At the PBEsol + Landauer transport level, bcc Mo bicrystal containing interstitial N at an asymmetric Σ75 boundary, (3 -4 0)∥(2 -11 10), misoriented by 52.2° (position 133 in the MLIP stability order of 147 sites (most stable = 1), coverage of 0.67 solute atoms per nm²) (remark: the same calculation in r2SCAN missed its lab check on pure metals' clean boundaries) shows a solute-induced increase in specific grain boundary resistance of 0.011 fΩ m², a resistance-area product of 0.917 fΩ m², an average electron reflection coefficient, incident from the (3 -4 0) grain of 53.1 %, an average electron reflection coefficient, incident from the (2 -11 10) grain of 52.4 % and a Landauer G/A of 0.5748 ×10¹⁵ S/m².

At the LAK + Landauer transport level, Mg in the Σ = 5 (310) symmetric tilt boundary of fcc Rh, tilt axis [001] (on Rh sites, solute coverage 1.09 atoms/nm²) (remark: the same calculation in r2SCAN missed its lab check on pure metals' clean boundaries; may not be converged) shows a solute-induced increase in specific grain boundary resistance of -0.008 fΩ m², a resistance-area product of 0.494 fΩ m², an average reflection probability R of 54.1 % and a Landauer G/A of 1.094 ×10¹⁵ S/m².

At the LDA + Landauer transport level, the Σ9(221)[1-10] STGB in CsCl-type RuAl with Mn substituted for Al (boundary loaded with 3.75 solute atoms per nm²) (remark: the same calculation in r2SCAN missed its lab check on pure metals' clean boundaries; the solute hardly binds there; the solute's site lies off the boundary plane; what a magnetic solute adds depends strongly on the functional; may not be converged) shows a solute-induced increase in specific grain boundary resistance of 0.309 fΩ m², a resistance-area product of 1.13 fΩ m², an average reflection probability R of 60.8 % and a Landauer G/A of 0.5404 ×10¹⁵ S/m².

According to PBEsol + Landauer transport, Ta at the Σ7 (321)[-111] symmetric tilt grain boundary in fcc Cu (substituting for Cu, 4.18 solute atoms per nm²) (remark: the same calculation in r2SCAN missed its lab check on pure metals' clean boundaries; may not be converged) has a solute-induced increase in specific grain boundary resistance of 0.537 fΩ m², a resistance-area product of 0.692 fΩ m², an average reflection probability R of 44.2 % and a Landauer G/A of 0.6390 ×10¹⁵ S/m².